{"formula": "ScMgInGa", "sg": "Pmmm, No. 47", "xc": "DFT-r2SCAN", "Mg quadrupolar coupling magnitude [MHz]": 3.10, "highest nuclear quadrupole resonance frequency of magnesium [MHz]": 0.880, "principal EFG component V_zz at the In site [×10²¹ V/m²]": -11.4, "asymmetry parameter of the electric field gradient at In": 0.87, "In quadrupolar coupling magnitude [MHz]": 213, "highest nuclear quadrupole resonance frequency of indium [MHz]": 33.3}
{"formula": "L21 Co2HfSi", "xc": "DFT-r2SCAN", "cell volume per atom [A^3/atom]": 13}
{"formula": "SrCuW2O8", "sg": "P-1", "xc": "DFT-HSE06", "theoretical band-gap energy [eV]": 3.6}
{"formula": "Tl3CeY2Se6", "sg": "C2/m, No. 12", "xc": "r2SCAN+rVV10", "total magnetic moment per atom [μB per atom]": 0.1}
{"formula": "Ga3Ge", "sg": "P4/mmm, No. 123", "xc": "DFT-r2SCAN", "per-atom electron population of the occupied Ga(4s) states": 1.2, "occupied Ga 4s band center relative to the Fermi level [eV]": -5.23, "per-atom electron population of the occupied Ga(4p) states": 1.8, "occupied Ga 4p band center relative to the Fermi level [eV]": -4.52, "per-atom electron population of the occupied Ge(4s) states": 1.6, "occupied Ge 4s band center relative to the Fermi level [eV]": -7.47}
{"formula": "LaIn4SnS8", "sg": "R3m, No. 160", "xc": "r2SCAN+rVV10", "S-3p N(E_F) per eV per S atom": 0.097}
{"formula": "Ca3SbBO3", "sg": "P63/mmc", "xc": "DFT-r2SCAN", "per-atom electron population of the occupied Sb(5s) states": 1.7, "occupied Sb 5s band center relative to the valence band maximum [eV]": -7.74, "per-atom electron population of the occupied Sb(5p) states": 5.0, "occupied Sb 5p band center relative to the valence band maximum [eV]": -0.76, "per-atom electron population of the occupied B(2p) states": 1.0, "occupied B 2p band center relative to the valence band maximum [eV]": -6.10}
{"formula": "Mn2(TeO3)Br2", "sg": "P2_1/m, No. 11", "xc": "r2SCAN+U+rVV10", "mean Bader effective charge Q_B of Mn [e]": 1.49, "mean Bader effective charge Q_B of O [e]": -1.31, "mean Bader effective charge Q_B of Te [e]": 2.32, "mean Bader effective charge Q_B of Br [e]": -0.69}